{"compound": "KC2N5H4O6", "space_group": "P1", "system": "ultrathin sheet, 2 monolayers", "method": "r²SCAN+rVV10", "remark": "doubtful", "electron affinity χ [eV]": 3.45}
{"compound": "Mg8Bi intermetallic", "space_group": "I4/mmm", "system": "neutral vacant magnesium site (Va_Mg) (next to 2 Bi and 10 Mg), 72-atom cell, Mg-rich growth conditions", "method": "optB86b-vdW", "remark": "doubtful: it includes the strain energy of another functional's geometry", "ΔE_f [eV]": 0.58}
{"compound": "Ti2GeSi3", "space_group": "Pmm2", "system": "(110) surface, 6.7 Å slab", "method": "r²SCAN+D3(BJ)+SOC", "average DOS within approximately ±0.2 eV of the Fermi level [states/eV per atom]": 0.549}
{"compound": "InGa3AlP5", "space_group": "Cm", "system": "(010) surface, 7.8 Å film", "method": "r2SCAN", "calculated bandgap [eV]": 1.61}
{"compound": "NbMo4PtAl2 intermetallic", "space_group": "Pm", "method": "HSE06", "calculated bandgap [eV]": 0.00}
{"compound": "GaAlSeS", "space_group": "P-3m1", "system": "sheet, 2 layers", "method": "r²SCAN+D3(BJ)", "energy of cleavage [J m-2]": 0.27}
{"compound": "In6AlSb7", "space_group": "I-4m2", "system": "neutral Sb vacancy (site 4 of 4), 28-atom cell, from the pure elements", "method": "r²SCAN+D3(BJ)", "remark": "doubtful: it includes the strain energy of another functional's geometry", "ΔE_f [eV]": 2.40}
{"compound": "Ba2Cu4Zn5 intermetallic", "space_group": "C2/m", "system": "(100) surface, 5.1 Å slab", "method": "r2SCAN", "work function φ [eV]": 2.12}
{"compound": "Ca4Pd3Sb8 (calcium palladium antimonide)", "space_group": "P-4m2", "system": "cadmium-on-palladium substitution (Cd_Pd) (site 2 of 3), 1 out of 6", "method": "PBEsol", "ΔE_sub [eV]": 1.06}
{"compound": "Co2AgAl4 intermetallic", "space_group": "R3m", "system": "platinum-on-cobalt substitution (Pt_Co) (3-fold site), 1 out of 8", "method": "LDA", "average DOS within approximately ±0.4 eV of the Fermi level [states/eV per atom]": 0.640, "spin polarization ratio near the Fermi energy [%]": -18.61, "total spin magnetic moment of the cell [μB]": 4.237, "highest spin magnetic moment among all atomic sites [μB]": 0.810}
{"compound": "Ba2AgSbO6", "space_group": "I4/m", "system": "neutral O vacancy (5-fold site), 50-atom cell, from the pure elements", "method": "LDA", "remark": "doubtful: it includes the strain energy of another functional's geometry", "ΔE_f [eV]": 1.83}
{"compound": "FePd3 intermetallic", "space_group": "R-3m", "system": "(11-20) surface, 5.4 Å slab", "method": "HSE06", "remark": "doubtful: the cells may be in different spin or electronic states, so their differences needn't come from the stated change", "work function φ [eV]": 4.73}